compound; symmetry; functional; result
Ba2RuN2; No. 139; r2SCAN; volume 22.7 Å³ per atom
Cr2FeIr6; No. 69; r2SCAN; "sizes of spin moments (with spin-orbit coupling, Cr) 2.32 μB; sizes of spin moments (with spin-orbit coupling, Fe) 2.95 μB"